Calculated properties

r²SCAN + spin-orbit coupling run on Zr₆MnSi₂ (#189) finished: orbital moments (spins along c, Mn) = -0.005 μB, orbital moments (spins along a, Mn) = -0.007 μB
DFT-r2SCAN run on Ca₃Ni₄Sn₄ (#217) finished: bulk over shear modulus = 2.60